Computed values

compound	space group	method	ρλ along the worst axis [×10⁻¹⁶ Ω m²]
Rh-Pt-Ga compound RhPtGa2	P4/mmm	DFT-r2SCAN	16.2
Rh-Fe-Ga compound Rh2FeGa	P4/mmm	DFT-r2SCAN	31.4
Y-Mg-Ga compound YMgGa2	P4/mmm	DFT-r2SCAN	16.6
Ti-Pd-Al compound TiPd6Al2	C2/m	DFT-r2SCAN	18.5
Sc6SbAs2Se3	C2/m	DFT-r2SCAN	27.7
neodymium ruthenium silicide NdRuSi2	P2_1/m	DFT-r2SCAN	27.7
Ca-Sc-Au-Ga compound Ca2ScAu4Ga3	P-4m2	DFT-r2SCAN	28.8
ordered LaMg0.5Zn1.5Ga2	P-4m2	DFT-r2SCAN	24.3